DFT results

* wurtzite Si$_{0.5}$Ge$_{0.5}$ (P6$_3$mc, hexagonal), +3% biaxial strain in the (0001) plane: DFT (PBEsol) strain normal to the (0001) plane -0.852 %
* ordered Ge$_{2.5}$Si$_{0.5}$N$_4$ (F$\bar{4}$3m, cubic), +1.5% uniaxial strain along [111]: DFT (PBEsol) mean electron effective mass 0.38 m_e
* Ta (Im$\bar{3}$m, cubic): EAM (force field) bulk modulus 192 GPa; vs experiment: bulk modulus 192 GPa (bcc, single crystal, 300 K, adiabatic)
* ordered Sc$_{0.5}$In$_{0.5}$N (P4/mmm, tetragonal): hybrid DFT (HSE06) theoretical smallest direct gap 1.761 eV
* PtCoGeSi (Pmn2$_1$, orthorhombic): DFT (PBE) density of states at the Fermi level 0.198 states/eV per atom
* ScInAl2N4 (Aem2): PET-OMat-S (machine-learned potential) formation energy -1.08 eV/atom
* LiPb$_2$O$_6$I (Fm$\bar{3}$m, cubic): DFT (PBEsol) mean electron effective mass 0.86 m_e
* ordered Sn$_{0.5}$Si$_{0.5}$O$_2$ (Cmmm, orthorhombic), +0.8% biaxial strain in the (001) plane: DFT (PBE) theoretical smallest direct gap 1.668 eV